Q: What does rev-vdW-DF2 give for the transition-state structure for H diffusing into CoSi$_{2}$(110) (Co/Si termination) (the most weakly bound atom of an adsorbed layer of 9.9 H atoms/nm² (8 per cell), with the others left on the surface, between its most stable site up to 2.15 Å deep and that 2.15 to 4.3 Å deep)?
A: The perpendicular height of hydrogen measured from the outermost atoms of the clean surface is -2.57 Å, the minimum H–Co interatomic distance is 1.63 Å, the minimum H–Si interatomic distance is 1.68 Å, the distance d_H–H to the nearest neighbouring H of the overlayer is 4.24 Å and the Bader charge on H is -0.52 e.

Q: What does rev-vdW-DF2 give for the H_Ni defect 4.3 Å beneath the Al-terminated (100) surface of NiAl (H sits at the side of the vacancy, whose formation is included) (remark: run without spin, though it may be magnetic)?
A: The perpendicular height of hydrogen measured from the outermost atoms of the clean surface is -5.56 Å, the distance of H from the ideal lattice position is 1.26 Å, the minimum H–Ni interatomic distance is 1.57 Å, the Bader charge on H is -0.65 e and the largest shift in a host atom's position is 0.08 Å.

Q: What does rev-vdW-DF2 give for H in place of one Rh atom 5.2 Å below the Rh(110) surface (H sits at the side of the vacancy, whose formation is included)?
A: The perpendicular height of hydrogen measured from the outermost atoms of the clean surface is -4.31 Å, the distance of H from the ideal lattice position is 1.13 Å, the minimum H–Rh interatomic distance is 1.83 Å, the Bader charge on H is -0.07 e and the largest shift in a host atom's position is 0.07 Å.

Task: estimate the rev-vdW-DF2 result for one H-for-Si substitution 0.4 Å deep in TaSi$_{2}$(10$\bar{1}$2) with Si termination (H sits at the side of the vacancy, whose formation is included).
Answer: perpendicular height of hydrogen measured from the outermost atoms of the clean surface -0.33 Å, distance of H from the ideal lattice position 1.68 Å, minimum H–Ta interatomic distance 1.96 Å, Bader charge on H -0.49 e and largest shift in a host atom's position 0.16 Å

Q: What does rev-vdW-DF2 give for the transition state for hydrogen diffusion into ferromagnetic nickel(111) (the most weakly bound atom of an adsorbed layer of 14.7 H atoms/nm² (7 per cell), with the others left on the surface, between its most stable site on the surface and that up to 2.15 Å deep) (remark: the saddle leads to a state with another adatom moved)?
A: The perpendicular height of hydrogen measured from the outermost atoms of the clean surface is -0.18 Å, the minimum H–Ni interatomic distance is 1.55 Å, the distance d_H–H to the nearest neighbouring H of the overlayer is 2.71 Å, the Bader charge on H is -0.22 e and the magnetic moment change of the slab is -3.9 μ_B.

Q: What does rev-vdW-DF2 give for H_Si in TiSi(210) (top surface layer, Si/Ti-terminated) (axes b < c < a, H sits at the side of the vacancy, whose formation is included)?
A: The perpendicular height of hydrogen measured from the outermost atoms of the clean surface is 0.34 Å, the distance of H from the ideal lattice position is 1.35 Å, the minimum H–Ti interatomic distance is 1.90 Å, the Bader charge on H is -0.59 e and the largest shift in a host atom's position is 0.14 Å.

Q: What does rev-vdW-DF2 give for H in place of one Ru atom in the top plane of the stepped Ru(10-15) surface (H sits at the side of the vacancy, whose formation is included)?
A: The perpendicular height of hydrogen measured from the outermost atoms of the clean surface is 0.67 Å, the distance of H from the ideal lattice position is 1.83 Å, the minimum H–Ru interatomic distance is 1.81 Å, the Bader charge on H is -0.25 e and the largest shift in a host atom's position is 0.09 Å.

Task: estimate the rev-vdW-DF2 result for H substituting for one Si atom in the outermost layer of the Ru/Si-terminated CsCl-type RuSi(110) surface (H sits at the side of the vacancy, whose formation is included).
Answer: perpendicular height of hydrogen measured from the outermost atoms of the clean surface 0.56 Å, distance of H from the ideal lattice position 1.48 Å, minimum H–Ru interatomic distance 1.81 Å, Bader charge on H -0.21 e and largest shift in a host atom's position 0.13 Å